First-principles data

According to PBE+D3, rhombohedral Si2CGe [No. 160] has an E_f of 0.37 eV/atom.

According to PET-MAD-S 1.6 (machine-learned potential), rhombohedral Y2Sc4InN7 [No. 160] (ε_biax = +2% in the (11-20) plane) has a mean atomic volume of 12.8 A^3/atom.

At the r2SCAN+rVV10 level, HfTa2C3 [Cmcm] (remark: doubtful: it includes the strain energy of another functional's geometry) shows an E_f of -0.90 eV/atom.

According to DFT (PBEsol), anti-Ruddlesden-Popper Ca4Sb2O [No. 139] has a calculated VBM–CBM gap of 0.80 eV.

According to revPBE, cubic RePdAgIn [No. 216] has a mean atomic volume of 17.7 A^3/atom.

At the PET-MAD-S 1.6 (machine-learned potential) level, monoclinic BaBeS4 [No. 14] shows a mean atomic volume of 22.0 A^3/atom.

According to DFT (PBEsol), B2NAs [R3m] has a mass density of 4.726 g/cm3, an average nearest-neighbor distance of 1.714 Å, a cell length a of 3.006 Å, a length of lattice vector c of 14.89 Å and an average As-site bond length (4 nearest neighbors) of 1.969 Å.

According to DFT (PBE), monoclinic YLuSi2O7 [No. 5] (+0.75% strain applied along the [010] axis) has a strain-induced change in total energy of 0.262 meV per atom and a uniaxial stress σ (positive in tension) of 0.858 GPa.

According to DFT-LDA, trigonal PbSiCSn [No. 156] (external pressure of 2 GPa) has a mean atomic volume of 18.6 A^3/atom.

According to r2SCAN+D3(BJ), cubic perovskite CsCaF3 (remark: doubtful) has a mh* (harmonic average over directions) of 3.561 m0.

According to vdW-DF2, orthorhombic ZnSiO3 [No. 44] (relaxed from the Imm2 structure) (remark: doubtful: it includes the strain energy of another functional's geometry) has an E_f of -2.11 eV/atom. Experimentally, ZnSiO3 (phase not stated) has a formation enthalpy of -306.95 kcal/mol (298 K).

According to DFT (PBE), orthorhombic Ta3Mn2Ga6 [No. 59] has a mean atomic volume of 15.4 A^3/atom.

According to PET-OMat-S+D3(BJ) (machine-learned potential), Al4Te2SeS [P3m1] (+0.8% biaxial strain in the (0001) plane) has a strain-induced change in total energy of 1.017 meV per atom and a mean biaxial stress (tension positive) of 0.756 GPa.

At the rev-vdW-DF2 level, 2H-MoTe2 [No. 194] (ε_biax = +3% in the (0001) plane) shows a strain-induced change in total energy of 19.81 meV per atom and a mean biaxial stress (tension positive) of 4.073 GPa.

According to DFT (PBEsol), orthorhombic Ni2InSb [No. 31] (-3% strain applied along the [001] axis) has a distance from Sb to its farthest first-shell neighbor of 2.658 Å and an average lateral strain of 1.106 %.

According to PET-OMat-S (machine-learned potential), monoclinic Ni2PAsS2 [No. 4] (ε_biax = -2% in the (001) plane) has a strain-induced change in total energy of 8.455 meV per atom and a mean biaxial stress (tension positive) of -4.718 GPa.

At the PET-MAD-S 1.6 (machine-learned potential) level, Ge5Si [P3m1] (+2% biaxial strain in the (0001) plane) shows a lowest zone-center optical phonon frequency (negative if imaginary) of 57.45 cm⁻¹.

At the DFT (PBE) level, monoclinic Ta3Nb3C4N2 [No. 6] shows a minimum first-shell coordination distance d_min of Nb of 2.073 Å and a distance from Nb to its farthest first-shell neighbor of 2.213 Å.

According to DFT (r2SCAN), orthorhombic Lu2TaNbO8 [No. 71] has a mean atomic volume of 12.9 A^3/atom.

According to hybrid DFT (HSE06), rhombohedral Li4MnCo3O8 [No. 166] has a magnetic moment per atom of 0.12 μB/atom.

At the DFT (r2SCAN) level, CuAlCl4 [P2/m] (+2.4% uniaxial strain along [100], other dimensions held) (remark: doubtful) shows a mh* (harmonic average over directions) of 5.138 m0.

According to DFT (PBE), tetragonal HfFe2AlSb [No. 99] has an E_f of -0.07 eV/atom.

At the BLYP level, orthorhombic SnSi3O8 [No. 47] shows a calculated direct gap Eg,dir of 3.029 eV.

According to DFT (PBEsol), trigonal Ag2CuAl [No. 156] (external pressure of 2.5 GPa) has a mean atomic volume of 14.8 A^3/atom.